| Crystal | Symmetry | System | Functional | Remark | Result |
|---|---|---|---|---|---|
| YAlN2(010) slab | Pna21 | 10.5 Å thick film | HSE | - | calculated band gap 3.01 eV |
| ordered Sr2Ta1.5Nb0.5O7 | Amm2 | - | GGA-PBEsol | - | formation energy -3.13 eV/atom |
| Ta2PdSe6 | C2/m | neutral Pd monovacancy (VPd), supercell of 45 atoms | r²SCAN | - | density of states within about 0.4 eV of the Fermi level 0.246 states/eV per atom |
| tetragonal barium titanium oxide | P4mm | W dopant on a Ti site (WTi), sublattice concentration 1/8 | r²SCAN | - | substitution energy 3.70 eV |
| cubic magnesium dioxide | - | Mn dopant on a Mg site (MnMg), sublattice concentration 1/16 | r²SCAN | - | net spin moment of the cell 5 μB; largest spin moment on one atom 4.335 μB |
| Cu3AsS4 | I-42m | - | DFT-LDA | - | density of states within about 0.4 eV of the Fermi level 0.240 states/eV per atom |
| Ge5Se6 | C2/m | neutral Ge monovacancy (VGe) (site 1 of 3), supercell of 33 atoms | GGA-PBEsol | - | mean outward shift of the defect site's first shell of neighbours -0.028 Å; largest shift of a host atom 0.220 Å |
| Cd5ZnSTe5 | Pmm2 | neutral native S interstitial (S_i), 24-atom supercell, referenced to the pure elements | r²SCAN | - | formation energy 0.91 eV |
| Mg2Zn2Al(100) slab | P4/mbm | 13.2 Å thick film | r²SCAN | - | density of states within about 0.2 eV of the Fermi level 0.401 states/eV per atom |
| Ca2In2Bi3 | - | film with its surfaces parallel to the (001) planes, ~10 Å thick ({0001} of the parent hexagonal lattice), outermost In replaced by Cd | HSE | - | calculated band gap 0.00 eV |
| In3N2P | Cc | Ge dopant on a P site (GeP), sublattice concentration 1/6 | SevenNet-l3i5 (machine-learned potential) | - | substitution energy 1.24 eV |
| NbTi2Si2C5 | P3m1 | neutral native Nb interstitial (Nb_i), 30-atom supercell, referenced to the pure elements | SevenNet-0 (machine-learned potential) | doubtful: the cells may differ in a second way, such as a distortion that only some of them made, so their differences needn't come from the stated change | formation energy -1.78 eV |
| Sr2FeTaO6 | P21/c | - | r²SCAN-L | not the ground state | magnetic moment 0.50 μB/atom |
| Ca8AuBi5 | I-4 | - | HSE | - | calculated widest gap near the Fermi level 0.893 eV; calculated gap between filled and empty levels 0.893 eV |
| Ba2MgS2I2 | I4/mmm | - | WC | - | hole mass (harmonic mean over directions) 0.840 m_e |
| CrGa3 | P42/mnm | neutral Ga monovacancy (VGa) (2-fold site), in the gallium-rich limit, using a cell of 32 atoms | WC | doubtful: it includes the strain energy of another functional's geometry | formation energy 2.42 eV |